DFT results

LuTaO<sub>4</sub> in P2/c, monoclinic
functional: GGA-PBE
minimum distance from Lu to its nearest neighbors: 2.187 Å
longest Lu bond length in the first coordination shell: 2.296 Å

La<sub>2</sub>YLuO<sub>6</sub> in P3m1, trigonal
functional: GGA-PBE
remark: doubtful
minimum distance from Lu to its nearest neighbors: 2.202 Å

LaYLu2O6 in Pm
functional: r²SCAN
minimum distance from Lu to its nearest neighbors: 2.117 Å